Task: estimate the a fit to the RPA's screening (on r2SCAN's bands) result for MgSe₃Zn₂ [Cmc2₁].
Answer: screening wave vector 1.19 Å⁻¹

Q: What does a fit to the RPA's screening (on r2SCAN's bands) give for Ca4YO(BO3)3 [Cm]?
A: The screening wave vector is 1.43 Å⁻¹.

Task: estimate the a fit to the RPA's screening (on r2SCAN's bands) result for HfO₄Ti [P2₁2₁2].
Answer: screening wave vector 1.46 Å⁻¹

Q: What does a fit to the RPA's screening (on r2SCAN's bands) give for LiSbSr [Pnma]?
A: The screening wave vector is 1.13 Å⁻¹.

Task: estimate the a fit to the RPA's screening (on r2SCAN's bands) result for ferroelectric LiTaO3 [R3c].
Answer: screening wave vector 1.40 Å⁻¹

Task: estimate the a fit to the RPA's screening (on r2SCAN's bands) result for Hg2BeTe3 [Cmc21].
Answer: screening wave vector 1.15 Å⁻¹

Q: What does a fit to the RPA's screening (on r2SCAN's bands) give for AlCa₃N₃ [P2₁/c]?
A: The screening wave vector is 1.34 Å⁻¹.

Q: What does a fit to the RPA's screening (on r2SCAN's bands) give for CsKSe3 [Cmc21]?
A: The screening wave vector is 1.14 Å⁻¹.

Task: estimate the a fit to the RPA's screening (on r2SCAN's bands) result for HfO₅Y₂ [Cmcm].
Answer: screening wave vector 1.36 Å⁻¹

Task: estimate the a fit to the RPA's screening (on r2SCAN's bands) result for GeMg₂O₄ [C2/m].
Answer: screening wave vector 1.40 Å⁻¹

Q: What does a fit to the RPA's screening (on r2SCAN's bands) give for SrMg2Sb2 [P-3m1]?
A: The screening wave vector is 1.12 Å⁻¹.

Q: What does a fit to the RPA's screening (on r2SCAN's bands) give for B₆CdHfO₁₈Sr₆ [R-3]?
A: The screening wave vector is 1.43 Å⁻¹.

Task: estimate the a fit to the RPA's screening (on r2SCAN's bands) result for Lu2(CN2)3 [R32].
Answer: screening wave vector 1.29 Å⁻¹

Q: What does a fit to the RPA's screening (on r2SCAN's bands) give for F₆GaLiRb₂ [R-3m]?
A: The screening wave vector is 1.45 Å⁻¹.

Q: What does a fit to the RPA's screening (on r2SCAN's bands) give for Cu2HgSiS4 [Pmn21]?
A: The screening wave vector is 1.29 Å⁻¹.

Task: estimate the a fit to the RPA's screening (on r2SCAN's bands) result for MgO [Fm-3m].
Answer: screening wave vector 1.45 Å⁻¹